Simulation summary

tetragonal Ba3PbCl4F4 (P4mm) by DFT (r2SCAN) → D_calc 5.12 g/cm³, energy above the convex hull of competing phases 9 meV atom⁻¹, cohesive energy 4.68 eV per atom
SmBiS3 (Pnma) by DFT (r2SCAN) → D_calc 6.22 g/cm³, energy above the convex hull of competing phases 10 meV atom⁻¹
hexagonal Sc2Mn3Cu9Sb7 (P-6) by DFT (r2SCAN) → D_calc 7.35 g/cm³, energy above the convex hull of competing phases 129 meV atom⁻¹, cohesive energy 3.51 eV per atom, density of states at the Fermi level 0.12 per eV per atom
orthorhombic BeAl2SiN4 (Pmn21) by DFT (r2SCAN) → D_calc 3.25 g/cm³, cohesive energy 5.84 eV per atom